Calculated properties

dielectric-dependent range-separated hybrid r2SCAN gives the H-adatom-decorated vanadium-on-Mo defect in unsupported monolayer MoTe2 (2H phase) (remark: the same atoms are lower as another defect; its spin or shape changed in this method; such values missed their lab check) a charge-state transition level (0/+) referenced to the VBM of 0.12 eV, a charge-state transition level (0/+) under the CBM of 1.78 eV, an ε(+1/0) vs. vacuum of -5.28 eV, a charge-state transition level (-/0) referenced to the VBM of 1.61 eV, a charge-state transition level (-/0) under the CBM of 0.29 eV and an ε(0/-1) vs. vacuum of -3.79 eV.
ωB97M-V with measured sublimation enthalpies predicts that the reaction Ru(EtCp)2(g) + CH3OH(g) → Ru(s) + 2 EtCpH(g) + HCHO(g) (EtCpH: 1-ethylcyclopentadiene) (remark: this method missed its lab check) has a ΔrH(298 K) of 1.19 eV.
r2SCAN+rVV10 predicts that a free-standing GeO2(101) thin film (rutile, P42/mnm, 6 cation layers) (2×1 supercell, 1 NH3 adsorbed on each surface per 46 Å² cell) (remark: not checked against measurements) has a mean surface M–(μ_1-NH3) distance of 1.99 angstrom, an avg. NH3 Bader charge (at the surface, bound to 1 cation) of 0.18 e, an average bond length of 2-fold coordinated surface O of 1.82 angstrom, an average Bader charge of 2-fold coordinated surface O of -1.24 e, an average bond length of 3-fold coordinated surface O of 1.96 angstrom and an average Bader charge of 3-fold coordinated surface O of -1.26 e.
PBEsol + Boltzmann transport with a constant mean free path gives the La-Pd compound LaPd5 in P6/mmm (after r2SCAN structural relaxation) (remark: the same calculation in r2SCAN missed its lab check) an ordinary Hall coefficient for B ∥ a and ωcτ ≪ 1 at 295 K (RH < 0 for electrons) of 1.55 ×10⁻¹⁰ m³/C, an ordinary Hall resistivity per unit field ρH/B at 295 K for weak B along c (negative for electron-like conduction) of 2.46 ×10⁻¹⁰ m³/C and an ordinary Hall effect (OHE) coefficient averaged over orientations at 295 K (weak field, negative for electrons) of 1.85 ×10⁻¹⁰ m³/C.